First-principles data

Q: What does hybrid DFT (HSE06) give for monoclinic AgGaV₂O₇ (space group C2)?
A: The formation energy from the elements is -2.0 eV atom⁻¹.

Task: estimate the DFT (r2SCAN) result for Ta2WC3 (space group P-3m1).
Answer: formation energy from the elements -0.4 eV atom⁻¹

Task: estimate the r²SCAN+rVV10 result for trigonal KLa₇Pt₂Rh₂Te₆ (space group P3̄m1).
Answer: formation energy from the elements -1.5 eV atom⁻¹

Q: What does DFT (r2SCAN) give for orthorhombic Ba₃ZnO₄ (space group Cmm2)?
A: The formation energy from the elements is -2.4 eV atom⁻¹.

Q: What does DFT (r2SCAN) give for hexagonal Sc₆Ta₃C₈Br (space group P6₃/mmc)?
A: The formation energy from the elements is -0.9 eV atom⁻¹.

Q: What does r²SCAN+rVV10 give for coesite (SiO₂)?
A: The formation energy from the elements is -3.0 eV atom⁻¹.
As measured, it has a formation enthalpy of -905 kJ/mol (coesite, 298 K).

Task: estimate the DFT (r2SCAN) result for orthorhombic Hf₃Pt₂B₄ (space group Immm).
Answer: formation energy from the elements -1.0 eV atom⁻¹

Task: estimate the DFT (r2SCAN) result for CsCuZnTe2 (space group I-4m2).
Answer: formation energy from the elements -0.7 eV atom⁻¹

Q: What does HSEsol give for monoclinic Mg₃₁PoTe₂₄S₈ (space group Cm)?
A: The formation energy from the elements is -1.1 eV atom⁻¹.

Q: What does DFT (r2SCAN) give for Bi3Ta4SbO16 (space group P2/c)?
A: The formation energy from the elements is -2.4 eV atom⁻¹.

Q: What does r²SCAN+rVV10 give for monoclinic CsSc₁₇Hf₈Se₂₈S₁₄ (space group C2/m)?
A: The formation energy from the elements is -1.9 eV atom⁻¹.

Task: estimate the DFT (r2SCAN) result for monoclinic LaBiO₄ (space group P2/c).
Answer: formation energy from the elements -2.2 eV atom⁻¹